- H-terminated Si(111) (one H per surface Si atom), etch step (*Si)3Si• + BCl3(g) → (*Si)3SiCl + BCl2(g) (the dangling bond taking Cl from BCl3), cell area 1.15 nm²: r2SCAN+rVV10 (remark: not checked against measurements; a state is metallic, and so sensitive to the k-mesh) adsorption energy E$_{ads}$ before reaction (negative = exothermic) -0.47 eV
- P42/nmc tetragonal ZrO$_2$ containing 6.25% aluminum and 6.25% tantalum on the metal sites, 0% biaxial strain relative to the polar phase's (001) plane, lowest-energy orientation for this phase, one Zr$_{28}$Al$_2$Ta$_2$O$_{64}$ SQS cell: HSE06 on r2SCAN+rVV10 geometries (remark: not checked against measurements; the tetragonal cell is distorted, and is tetragonal only on average) calculated bandgap (counting any defect levels) 5.5 eV
- Ir(CH$_2$CHCH$_2$)(CO)(ads) → Ir(CO)(ads) + CH$_2$CHCH$_2$(ads) on Ir(111): harmonic transition-state theory on rev-vdW-DF2 (remark: this method missed its lab check on barriers) log10 k$_f$(200 °C) in s⁻¹ 6.2, log10 k$_f$(300 °C) in s⁻¹ 7.2, log10 k$_f$(400 °C) in s⁻¹ 8.0, log10 of the backward rate constant in site⁻¹ s⁻¹ at 300 °C and unit coverages 9.1
- Ge-substituted Hf$_{0.25}$Zr$_{0.75}$O$_2$ with the tetragonal P42/nmc structure and an Ge cation fraction of 3.12%, cell and ions relaxed to zero stress, single Zr$_{24}$Hf$_7$GeO$_{64}$ SQS cell: HSE06 hybrid DFT (remark: not checked against measurements) min(a$_{pc}$, b$_{pc}$, c$_{pc}$) 5.066 angstrom, second-longest pseudocubic lattice parameter 5.066 angstrom, maximum pseudocubic lattice parameter 5.196 angstrom